* Sr$_2$CrO$_3$H (No. 71): rMS-RPBEl (remark: not the ground state) computed band gap E$_g$ 0.0 eV
* Mo$_2$GaSi (No. 194): DFT (PBEsol) computed band gap E$_g$ 0.0 eV
* RuCoAg$_2$Al$_6$ (No. 156): hybrid DFT (HSE06) computed band gap E$_g$ 0.0 eV
* TeAsBr (No. 156), on the lattice of TeAsI: r²SCAN+D3(BJ) computed band gap E$_g$ 1.2 eV
* Cd$_3$Hg$_5$S$_7$Se (No. 156): DFT-LDA computed band gap E$_g$ 0.0 eV
* KMg$_4$PAs$_2$ (No. 123), at 3 GPa: GW (G0W0@r²SCAN) computed band gap E$_g$ 1.9 eV
* Cd6S2SeTe3 (C2/m): hybrid DFT (HSE06) computed band gap E$_g$ 0.0 eV
* Al$_2$InGaSe$_2$S$_2$ (No. 8), Cm order with 0% unlike pairs: HSE06+D3 computed band gap E$_g$ 2.3 eV
* TiAg (P4/mmm): HSE12s computed band gap E$_g$ 0.0 eV
* alpha-NbO$_2$, -0.5% biaxial strain in the (001) plane: optB86b-vdW computed band gap E$_g$ 0.4 eV; vs experiment: unstrained NbO2 (I41/a): band gap = 0.88 eV
* TiMo$_4$ (No. 12), +3% biaxial strain in the (010) plane: DFT (r2SCAN) computed band gap E$_g$ 0.0 eV
* ZrPtSe$_2$Te$_2$ (No. 164): hybrid DFT (HSE06) computed band gap E$_g$ 0.0 eV